DFT results

According to r²SCAN, a metal with a share of the trapped electrons at interstitial H (charge -1; with two electrons trapped on metals) in a-InGaZnO₄ cooled at a rate of 270 × 10¹² K/s (remark: such values missed their lab check, which had only other elements; a learned potential made the glass; some sites may ionize in a larger cell; some sites aren't minima in HSE06; some sites include a lasting rearrangement of the glass; most sites are probably less stable than at charge +1) has a mean abs(C_Q) of ¹¹⁵In over 35 sites where the atom is In of 303 MHz, a minimum magnitude of the ¹¹⁵In quadrupolar coupling constant C_Q over 35 In sites of 111 MHz, a ¹¹⁵In C_Q magnitude (max. of 35 In sites) of 540 MHz, a 1σ width of the distribution of indium-115 quadrupolar coupling (C_Q) magnitudes over 35 In sites of 85 MHz, an average magnitude of C_Q = e²qQ/h for ¹¹⁵In over the 15 sites with In–O coordination number 3 of 341 MHz and an average magnitude of C_Q = e²qQ/h for ¹¹⁵In over the 15 sites with In–O coordination number 4 of 276 MHz.